DFT results

r2SCAN meta-GGA predicts that the Si-O pair (Si on Mo's site and interstitial O) in Mo (space group Im-3m) (108-site supercell, 3.30 Å apart, sharing 2 host neighbours, O beside 4 Mo) (remark: not checked against measurements; the interaction reaches far, so further shells and periodic images may matter) has a binding energy Eb (positive values indicate an attractive interaction) of 0.120 eV. rev-vdW-DF2 on r²SCAN+rVV10 geometries gives lone zirconium atom on a free-standing one-layer 1T-PtSe2 membrane with two Se vacancies, one in each face and as near each other as possible (remark: the same calculation in r2SCAN+rVV10 missed its lab check; at its deepest site the atom has taken the place of one Pt, which it pushed off; a lower state that displaces an atom of the sheet isn't counted) an Eb at the lowest-energy site, relative to the free atom (positive = bound) of 8.13 eV and an energy relative to an adatom on the pristine sheet at its deepest site of -4.07 eV. r2SCAN meta-GGA predicts that the O-O pair (O off-centre on a vacant Ni site) in NiSi (space group Pnma) (MnP type structure, 96-site supercell) (remark: not checked against measurements; may include binding to the vacancy beside O; the two sharing one site, which wasn't tried, may be lower) has an Eb of the most stable configuration found (Eb > 0 for attraction) of 1.659 eV. PBEsol on rescaled r²SCAN geometries gives a pair of N atoms occupying interstitial sites in RuAl (space group Pm-3m) (CsCl-type structure, 108-site supercell, separation 4.24 Å, 1 shared host neighbour, each N with 2 Al and 4 Ru neighbours) (remark: not checked against measurements) a binding energy Eb (positive values indicate an attractive interaction) of -0.047 eV. PBEsol on rescaled r²SCAN geometries predicts that the Rh-H pair (Rh on Cu's site and interstitial H) in Cu (space group Fm-3m) (108-site supercell, 1.67 Å apart, sharing 3 host neighbours, H beside 3 Cu) (remark: not checked against measurements) has a binding energy Eb (positive values indicate an attractive interaction) of -0.045 eV. RPBE on rescaled r²SCAN geometries gives a pair of substitutional nickel (replacing ruthenium) and interstitial oxygen atoms in Ru (space group P63/mmc) (2.83 Å pair in a 96-site cell, 3 host atoms common to both first shells, O–Ru coordination number 4) (remark: not checked against measurements; may not be converged with the k-mesh) a binding energy Eb (positive values indicate an attractive interaction) of 0.004 eV. RPBE on r²SCAN+rVV10 geometries predicts that lone gallium atom on a free-standing one-layer 1T-ZrS2 membrane with two S vacancies, one in each face and as near each other as possible (remark: the same calculation in r2SCAN+rVV10 missed its lab check; the empty opening is metastable) has an Eb at the lowest-energy site, relative to the free atom (positive = bound) of 1.82 eV and an energy relative to an adatom on the pristine sheet at its deepest site of 0.25 eV. PBEsol on rescaled r²SCAN geometries predicts that the Al-N pair (Al on Rh's site and interstitial N) in Rh (space group Fm-3m) (108-site supercell, 3.38 Å apart, sharing 3 host neighbours, N beside 6 Rh) (remark: not checked against measurements) has a binding energy Eb (positive values indicate an attractive interaction) of 0.134 eV. rev-vdW-DF2 on r²SCAN+rVV10 geometries predicts that one S atom on free-standing graphene with a divacancy whose 4 rim atoms are replaced by N (remark: barely checked against measurements) has an Eb (most stable site, vs. free atom, positive when bound) of 2.34 eV and a deepest-site energy referenced to an adatom on the defect-free sheet of -1.50 eV. rev-vdW-DF2 on r²SCAN+rVV10 geometries predicts that one Sc atom on free-standing monolayer 1H-MoSe2 with two Se vacancies, one in each face and as close as they can be (remark: the same calculation in r2SCAN+rVV10 missed its lab check) has an Eb at the lowest-energy site, relative to the free atom (positive = bound) of 4.46 eV, a transition-state energy relative to the isolated atom, for passage through the sheet of -2.20 eV, an energy relative to an adatom on the pristine sheet at its deepest site of -2.57 eV and a saddle-point energy for permeation through the sheet, relative to an adatom on the pristine sheet of -0.31 eV. RPBE on r²SCAN+rVV10 geometries gives lone niobium atom on a free-standing one-layer 1T-HfSe2 membrane with two Se vacancies, one in each face and as near each other as possible (remark: the same calculation in r2SCAN+rVV10 missed its lab check; the empty opening is metastable) an Eb at the lowest-energy site, relative to the free atom (positive = bound) of 4.61 eV, a transition-state energy relative to the isolated atom, for passage through the sheet of -3.19 eV, an energy relative to an adatom on the pristine sheet at its deepest site of -0.59 eV and a saddle-point energy for permeation through the sheet, relative to an adatom on the pristine sheet of 0.84 eV. rev-vdW-DF2 on r²SCAN+rVV10 geometries predicts that one Re atom on free-standing monolayer 1H-MoS2 with Re in place of one Mo (remark: the same calculation in r2SCAN+rVV10 missed its lab check; a lower state that displaces an atom of the sheet isn't counted) has an Eb at the lowest-energy site, relative to the free atom (positive = bound) of 4.13 eV and an energy relative to an adatom on the pristine sheet at its deepest site of -2.27 eV.